DFT results

HSE predicts that InKO8S2 [No. 12] has a calculated minimum vertical gap between the valence and conduction bands of 6.16 eV and a calculated E_gap with SO coupling of 6.01 eV.